Computed values

formula & space group & system & theory & density of states within about 0.4 eV of the Fermi level [states/eV per atom] \\
\hline
trigonal Sn$_{2}$Ta & P3$_{2}$12 & lead-on-tin substitution, 1 in 18 & GGA-PBEsol & 0.430 \\
Ca2CoSn8 & P4/mmm & neutral Sn-on-Ca antisite, 33-atom cell & r²SCAN & 0.411 \\